First-principles data

Crystal, Space group, System, Functional, Remark, Result
TiSi2, Cmcm, "molybdenum diffusion by exchange with a vacancy, replacing titanium, paired with a titanium vacancy, with a < c < b", r2SCAN, -, QTAIM (Bader) net atomic charge of Mo at the saddle point 0.07 e; Mo magnetic moment at the saddle point 0.79 Bohr magnetons; relaxation volume at the saddle point 2.8 Å^3; closest Mo-Si contact in the saddle-point configuration 2.29 Å
added Mo atom in a-GeSe, -, "net charge 0, mean of per-cell minimum-energy sites", r2SCAN, a learned potential made the glass, Bader partial charge of molybdenum 0.87 e; M_tot 1 Bohr magnetons
tungstenite (WS2), P63/mmc, "carbon dopant on a sulfur site neighboring a molybdenum dopant on a tungsten site, 2H polytype, at the measured lattice, charge 0, atom: Mo with 1 C at 2.02 Å and 5 S at 2.41 to 2.43 Å, part of the defect", r2SCAN, -, ground-state q_Bader(Mo) 1.30 e